Calculated properties

Formula & Symmetry & System & Theory & Remark & Result \\
\hline
gaseous BMe2 & - & name: dimethylboron & ωB97M-V without VV10//ωB97X-D3(BJ) & - & μ_tot 1.09 D \\
amorphous SiO2 with 4.1 OH per 100 Å² of surface & - & reaction O-H* + Hf(NMe2)4 → O-Hf(NMe2)3* + HNMe2 (Hf(NMe2)4 = tetrakis(dimethylamido)hafnium) at a full inhibitor layer of bis(dimethylamino)dimethylsilane (bound by SiMe2(NMe2)2 + H* → SiC4H12N* + C2H7N; 2.1 per nm²), less one molecule per cell,, 1.45 nm² cell, gas at 10 Pa & transition-state theory on ωB97M-V//r2SCAN+rVV10 & not checked against measurements; from a constrained structure, not a true saddle; one patch of a glass that a learned potential made; the reference layer relaxed to a lower form; the slab has a lower form; with estimated vibrations & activation energy for reaction out of the adsorbed state from the Arrhenius equation at 250 °C 0.14 eV; log10 of the first-order rate constant for reaction of the adsorbed species, in s⁻¹, at 250 °C 8.5; log10 of the rate constant of the reverse reaction in s⁻¹ at 250 °C -0.7; decadic logarithm of the reaction probability per incident molecule at 250 °C -3.2 \\
MoF3 adsorbed on Mo(321) & - & - & optB88-vdW//rev-vdW-DF2 & the same calculation in rev-vdW-DF2 missed its lab check on binding energies; some starts fell apart, so it may be short-lived & free energy of adsorption with harmonic vibrational contributions at 200 °C and 10 Pa -3.70 eV; free energy of adsorption with harmonic vibrational contributions at 300 °C and 10 Pa -3.42 eV; free energy of adsorption with harmonic vibrational contributions at 400 °C and 10 Pa -3.14 eV \\
Ga(OH)2(H2O)-AsH2 (GaAs cluster model) + H2O at TS1 of aqueous Ga-As bond cleavage & - & no further explicit waters, etchant at 1 mol/L, hydrolysis; at this point: 2 H transfers & ωB97M-V/SMD//B3LYP-D4 & - & Wiberg bond index (WBI) for the Ga-As bond to the departing group 0.77; IAO net charge q(Ga) of the central atom 1.14 e; leaving As atom charge (IAO) 0.05 e \\
anatase TiO2 with 1 Zn for Ti and 2 Sb for Ti in 8 formula units & - & lowest arrangement found, stress-free, space group P2, the ideal anatase cell's axes a ≤ b & LDA & the same calculation in r2SCAN+rVV10 missed its lab check & soft-mode frequency along the a axis 140 cm⁻¹; wavenumber of the soft transverse optical phonon polarised along b 140 cm⁻¹; soft-mode wavenumber along c 153 cm⁻¹; Δε_soft/ε_ion along a 0.13; fraction of the b-axis ionic permittivity due to the soft mode 0.13; proportion of the ionic dielectric response along c arising from the soft phonon 0.15 \\
gas-phase dissociative electron attachment e⁻ + SnCl4(OMe2) → SnCl4⁻ + Me2O & - & - & PBE0-D3(BJ)//ωB97X-D3(BJ) & not checked against measurements & thermodynamic threshold (T = 0 K) -2.16 eV \\
β-Si3N4(0001) passivated by 6.0 NH2 and 6.0 NH per nm² & - & etch step (*N)2(*NH)SiF + H2O(g) + H2O(g) → (*N)2SiF(OH)···*NH2 + H2O(g) (H2O adding across the Si-N back bond (to *NH), with a second H2O as the proton's relay), 1.50 nm² cell & r2SCAN+rVV10 & this method missed its lab check on barriers; a lower path may exist & activation energy Ea, referenced to the adsorbed state 1.67 eV; energy of the transition state relative to the isolated reactants 0.67 eV; reverse activation energy from the adsorbed products 0.60 eV \\
wurtzite Al0.67Sc0.33N alloyed with La at 16.7% of the cation sites & - & (0001) film at +3% biaxial strain, one quasi-random Al24Sc16La8N48 cell, uniform polarization reversal through the layered hexagonal structure & PBEsol & not checked against measurements & energy barrier to polarisation reversal, ΔEb 110.6 meV per formula unit; reaction energy of polarization switching, E_final − E_initial, without dopant rearrangement 9.0 meV per formula unit; spontaneous polarization Ps (half the switched charge along c) 73.9 μC cm⁻² \\
the reaction CH3C* → CH3* + C* on Ru(10-11) & - & - & r2SCAN+rVV10//rev-vdW-DF2 & not checked against measurements & energy change of the surface reaction, each species adsorbed on its own -0.29 eV \\
InGaZnO4 & P2/m & vanadium (V, which isn't a vacancy) on Ga's site, with its cations ordered, net spin 1 μB at charge +1 and 2 μB at charge 0 & HSE06 & - & charge-state transition level (+1/0) referenced to the VBM 2.53 eV; charge-state transition level (+1/0) under the CBM 0.49 eV \\
Al2BaGe2 & I4/mmm, tetragonal & r2SCAN structure & LAK & - & ρ₀λ product along a (constant mean free path approximation) 52.0 ×10⁻¹⁶ Ω m²; product of bulk resistivity and electron mean free path for current along c, with constant mean free path 59.9 ×10⁻¹⁶ Ω m²; resistivity × mean free path (constant MFP, based on direction-averaged conductivity) 54.4 ×10⁻¹⁶ Ω m² \\
gas-phase reaction Ti(NMe2)4(CO) → Ti(NMe2)4 + CO & - & - & CCSD(T)//PBE0-D3(BJ) & not checked against measurements; a ligand is only loosely held & bond strength as the dissociation enthalpy at T = 298 K 8.3 kJ/mol \\
Hacac adsorbed on Co/Si-terminated CoSi(100) & - & Hacac: acetylacetone (enol) & rev-vdW-DF2 & this method missed its lab check & adsorption energy (negative values indicate binding) -1.64 eV; formation energy (gas-phase references: CH4, H2O, H2) 3.66 eV \\
bare NiSi (010) substrate (Pnma axes, b < a, c) & - & surface Si atom (bonded to 4 Ni and Si, and to Pt of the adsorbate; 0.3 Å above the adsorbate-free surface's top heavy atom) beside reacted Pt(MeCp)Me3 (split into C8H13Pt (on Si) and CH3 (on Si)), coverage 0.89 per nm² & PBEsol ΔSCF on r2SCAN+rVV10 geometries & its lab check passed, but had no case like this; the thin slab distorts; the surface is metastable, as it has a lower form; other products may be lower & Fermi-referenced Si 2p3/2 XPS binding energy calibrated to a single measured peak 99.62 eV; binding energy offset of the silicon 2p3/2 photoemission peak from the substrate's own peak -0.15 eV \\
gas-phase dissociation MoF5(NHtBu)⁺ → MoF5 + NHtBu⁺ (rearranged) & - & - & ωB97M-V//ωB97X-D3(BJ) & not checked against measurements; the ion is at best metastable & D(0 K) -2.56 eV \\
amorphous In-Ga-Zn-O (In:Ga:Zn = 1:4:1) & - & O atom (bonded to 3 In; 2.82 Å from the defect) at an O vacancy holding two H (charge +2; as one H on metal and a hydroxyl; the missing O was bonded to 3 Ga; nearest metals Ga at 1.8 Å, Ga at 2.4 Å, Ga at 2.8 Å, Ga at 2.9 Å and Ga at 3.1 Å) & LAK on r2SCAN geometries & such values missed their lab check; a learned potential made the glass & ¹⁷O NMR quadrupolar coupling parameter C_Q 5.76 MHz \\
Hf0.5Zr0.5O2 (Pca2₁) doped with Ge at 6.25% of the cation sublattice & - & (001) film at -3% biaxial strain, one quasi-random Hf15Zr15Ge2O64 cell, single domain, axis 1 the long one and 3 along the polarization as counted from fluorite & r2SCAN+rVV10 & not checked against measurements & elastic stiffness constant C11 463 GPa; elastic stiffness constant C22 384 GPa; elastic stiffness constant C33 393 GPa; elastic stiffness constant C23 159 GPa; elastic stiffness constant C13 139 GPa; elastic stiffness constant C12 211 GPa \\
amorphous gallium zinc oxide with an atomic Ga:Zn ratio of 2:1 & - & Zn atom (bonded to 5 O; 3.61 Å from the defect) at interstitial H (charge +1; as a hydroxyl; nearest metals Ga at 2.2 Å, Ga at 2.3 Å, Ga at 2.6 Å, Ga at 2.8 Å and Ga at 3.4 Å) & LAK on r2SCAN geometries & such values missed their lab check; a learned potential made the glass & zinc-67 quadrupolar coupling C_Q 24.4 MHz \\
a free-standing (001) film of 6 cation layers cut from polar orthorhombic (Pca21) ZrO2 & - & polar axis c, 1×2 cell, with 1 × (O²⁻ added on the positive face and O²⁻ taken off on the negative face) per 53 Å² cell & one-shot HSE06 on r2SCAN+rVV10 orbitals and geometries & not checked against measurements; rough, as the bare film leaves this phase & reaction energy per pair of charges placed on the surfaces, relative to the clean slab (negative if favourable) 1.949 eV \\
the reaction HCO* → CO* + H* on Al-terminated θ-CuAl2(001) & - & - & harmonic transition-state theory on RPBE//rev-vdW-DF2 & - & decadic logarithm of the forward rate coefficient in s⁻¹ at 200 °C 0.3; decadic logarithm of the forward rate coefficient in s⁻¹ at 300 °C 2.6; decadic logarithm of the forward rate coefficient in s⁻¹ at 400 °C 4.3; log10 of the reverse reaction rate per site in s⁻¹ at unit coverages and 300 °C 13.1 \\
gaseous VCl2⁻ & - & quintet, anion of: vanadium dichloride & r2SCAN-D4//ωB97X-D3(BJ) & - & ΔE_elec(triplet − quintet) 0.55 eV \\
clean Ge(111)-2×2 with adatoms & - & reaction AsH3(g) → AsH2* + H* (dissociative adsorption; AsH2 goes to the Ge adatom and H to the Ge rest atom) at an adatom and the nearest rest atom (bare Ge and bare Ge), 1.66 nm² cell & r2SCAN+rVV10 & not checked against measurements & reactant adsorption energy (negative if bound) -0.28 eV; ΔE_rxn from the separated reactants to the product -1.14 eV \\
a 4-atom In cluster on monolayer h-BN & - & lowest heaped or upright form & r2SCAN+rVV10 & - & shortest In-In distance in the cluster 2.88 angstrom; min. distance to a surface nitrogen atom 3.31 angstrom; Σq_Bader over the cluster atoms 0.09 e; sum of the Hirshfeld spin moments of the cluster atoms 1.8 μB; metal–support adhesion energy of the whole cluster, with the free cluster held in its adsorbed shape (positive if bound) 0.64 eV \\
bare Cu(111) & - & surface Cu atom (bonded to H and 9 Cu; level with the adsorbate-free surface's top heavy atom; one of 2 alike) beside reacted AlH3(NMe3) (split into C3H11AlN (on Cu) and H (on Cu)), coverage 1.14 per nm² & PBEsol ΔSCF on r2SCAN+rVV10 geometries & its lab check passed, but had no case like this; other products may be lower & Fermi-referenced Cu 2p3/2 XPS binding energy calibrated to a single measured peak 932.74 eV; binding energy offset of the copper 2p3/2 photoemission peak from the substrate's own peak -0.07 eV \\